{"compound": "adsorbate-free Ru(0001)", "system": "surface Ru atom (bonded to 9 Ru, and to F of the adsorbate; level with the adsorbate-free surface's top heavy atom) beside intact adsorbed CH3F, coverage 0.99 per nm²", "method": "r2SCAN on r2SCAN+rVV10 geometries", "initial-state Bader charge of Ru (no core hole) [e]": 0.08, "Bader charge of Ru with the core hole (hole charge included) [e]": -0.20}